## Si2GeC in Cm
DFT (PBE) results
density of states within about 0.2 eV of the Fermi energy: 0.134 states/eV per atom